Within ωB97M-V//r2SCAN+rVV10, the ligand transfer F* + GaCl3 → Cl* + GaFCl2, which hands Cl to a top Hf atom (originally bonded to 5 F and 1 O) on amorphous HfO2 with 6.7 F per nm² (1.19 nm² cell) (remark: not checked against measurements; one patch of a glass that a learned potential made; the surface is metastable, as it has a lower form) is found to have an adsorption energy before reaction (negative if bound) of -1.59 eV, a reaction energy (from the separated reactants to the separated products) of 0.59 eV, a reaction energy (from the separated reactants to the adsorbed products, before desorption) of -1.18 eV and a desorption energy of the gaseous product of 1.77 eV.